DFT results

Calculations on the (010) surface plane of orthorhombic tantalum molybdenum silicide (TaMoSi) (space group No. 46) (12.0 Å film) with vdW-DF-cx yield a near-Fermi-level density of states (DOS, window half-width ≈ 0.2 eV) of 0.819 states/eV per atom.
With DFT-HSE06, we obtain for a slab model of the (100) surface of vanadium nitride (V$_{4}$N$_{3}$) (about 8 Å thick) a near-Fermi-level density of states (DOS, window half-width ≈ 0.2 eV) of 0.414 states/eV per atom.
With TASK, we obtain for the tetragonal intermetallic Sr$_{2}$Pd(101) surface (space group No. 140) (7.6 Å film) (remark: doubtful: the cell's symmetry or starting geometry may have kept it from a lower structure) a near-Fermi-level density of states (DOS, window half-width ≈ 0.2 eV) of 0.563 states/eV per atom.
Calculations on the orthorhombic intermetallic MoPd$_{2}$(100) surface (space group No. 63) (12.3 Å film) with DFT-HSE06 yield a near-Fermi-level density of states (DOS, window half-width ≈ 0.2 eV) of 0.585 states/eV per atom.
With DFT-HSE06, we obtain for a slab model of the (10$\bar{1}$0) surface of zirconium copper arsenide (Zr$_{6}$CuAs$_{2}$) (about 13 Å thick (on the ordered crystal's own axes)) a near-Fermi-level density of states (DOS, window half-width ≈ 0.2 eV) of 0.661 states/eV per atom.
Calculations on a slab model of the (100) surface of barium cobalt silicide (BaCoSi$_{2}$) (about 10 Å thick (on the ordered crystal's own axes), with Sr for the outermost Ba) with SOGGA yield a near-Fermi-level density of states (DOS, window half-width ≈ 0.2 eV) of 0.796 states/eV per atom.
Calculations on a (100) film of Tc2P3 (about 10 Å thick, with Sb for the outermost P) with SCAN+rVV10 yield a near-Fermi-level density of states (DOS, window half-width ≈ 0.2 eV) of 0.489 states/eV per atom.
With HSE03+SOC, we obtain for the (100) surface of SrCaSi4 (space group I-4m2) (10.8 Å film) (remark: doubtful) a near-Fermi-level density of states (DOS, window half-width ≈ 0.2 eV) of 0.332 states/eV per atom.